formula  space group  case  theory  remark  result
Hg2Mg4SeTe5  P3m1  -  r2SCAN  without LO-TO splitting  top optical phonon 300 cm-1
ordered Ta₀.₅Nb₀.₅Fe₂  P3̄m1, no. 164  -  PBEsol  doubtful  density of states within about 0.4 eV of the Fermi level 1.289 states/eV per atom; spin polarisation near the Fermi level 0.34 %; largest spin moment on one atom 0.888 μB
TaCr8  I4/mmm  -  PET-OMat-S (machine-learned potential)  -  volume 12 Å³/atom
La1 Ni2 O6 Ta1  R3, no. 146  -  r2SCAN  -  elastic Debye temperature 415.8 K
Hf8V3CrIr4  Pm-3m  -  PBEsol+DMFT  -  largest lasting moment of a d shell in the paramagnet 1.958 μB; largest instantaneous moment of a d shell 2.533 μB
Co1 Cu2 Pt2  P3̄m1, no. 164  uniaxial strain ε = +1.2% along [0001]  r2SCAN  -  net moment 0.5 μB/atom
La1 Mn3 O4  Pm3̄n, no. 223  -  HSE06  -  volume 13 Å³/atom
Ca1 I1 O6 Tl1  P312, no. 149  keeping the BaTlO₆I lattice  r2SCAN  -  elastic constant C33 46.82 GPa; elastic constant C44 4.39 GPa; Poisson's ratio (Hill average) 0.412
Al2 As1 Ga1 In3 N5  Cm, no. 8  uniaxial strain ε = -1% along [010]  r2SCAN  -  longest distance from Ga to its first shell of neighbours 2.320 Å; mean transverse strain 0.259 %
Au1 Cr1 Zr2  P4/mmm, no. 123  keeping the Zr₂MoAu lattice  PBEsol  -  density of states within about 0.2 eV of the Fermi level 0.995 states/eV per atom; mean Fermi velocity 3.123 10⁵ m/s
Nb2TiGeC4  P3m1  -  PBEsol  -  volume 13 Å³/atom
Ag1 Au1 La4 Sn4  Cm, no. 8  -  PET-OMAD-S (machine-learned potential)  -  volume 27 Å³/atom
Ca4 Ga1 Ni4  C2/m, no. 12  -  r2SCAN  -  energy of formation -0.2 eV/atom
As1 Ca1 Cu4 Sb1  Cmmm, no. 65  -  HSE06  -  calculated band gap 0.0 eV
Cd5 Cu1  Pmmm, no. 47  -  PBEsol  -  energy of formation 0.0 eV/atom
As9 S2 Se4  P1̄, no. 2  -  PBEsol  -  energy of formation 0.0 eV/atom
ordered Pb₂CdO₂Br₀.₅Cl₁.₅  P1, no. 1  (010) in-plane biaxial strain of +0.75%  LDA  -  mean electron mass 0.45 m_e
ordered Mo₀.₂₅W₀.₇₅Te₂  Cm, no. 8  -  HSE06+D3(BJ)  doubtful: it includes the strain energy of another functional's geometry  energy relative to the Pm order -0.146 meV/atom
Ba1 Ca1 Se3 Zn1  P1, no. 1  61% unlike-species pairs, P1 ordering  MACE-MPA-0 (machine-learned potential)  -  energy relative to the Cmcm order 44.29 meV/atom
MnB4  Pnnm  +2% biaxial strain in the (100) plane  AM05  -  net moment 0.1 μB/atom
C₁₀H₃₄N₄Na₂O₂₂P₄  P1̄, no. 2  -  PBEsol  -  calculated band gap 4.3 eV
O6 Pb2 Ti1 W1  C2/m, no. 12  -  r2SCAN  -  energy of formation -2.1 eV/atom
VSn3Se8  P-3m1  -0.75% biaxial strain in the (0001) plane  HSE06+D3(BJ)  -  largest spin moment on one atom 1.447 μB
Bi5 O12 V2  C2/m, no. 12  FM state  HSE06  -  largest spin moment on one atom 0.567 μB
Co3 W1  Pm3̄n, no. 223  without spin polarization  HSE06  -  calculated band gap 0.0 eV
Cu1 Fe1 Ni6  P4/mmm, no. 123  -  LDA  -  volume 10 Å³/atom
Pd5 Ti3  P4/mmm, no. 123  uniaxial strain ε = +1.2% along [100]  EAM (force field)  -  energy relative to the unstrained cell 0.043 meV/atom; uniaxial stress, positive in tension 0.052 GPa
Mg2 Pb1 Sr1 Te4  P2/m, no. 10  -  WC  -  calculated band gap 0.8 eV
Cu1 In2 Ni2 Pd1  P3m1, no. 156  -  PBEsol  -  calculated band gap 0.0 eV
Nb3 S5 Te1  P31m, no. 157  -  rev-vdW-DF2  -  lowest optical phonon at the zone centre (negative if imaginary) 97.02 cm⁻¹
ordered Ta₀.₅Nb₀.₅Pd₃  P6̄m2, no. 187  (112̄0) in-plane biaxial strain of +2%  PBEsol  -  volume 15 Å³/atom
CdO  Fm-3m  -4.5% uniaxial strain along [001]  SCAN  -  density of states within about 0.2 eV of the Fermi level 0.062 states/eV per atom; energy relative to the unstrained cell 13.95 meV/atom; uniaxial stress, positive in tension -8.133 GPa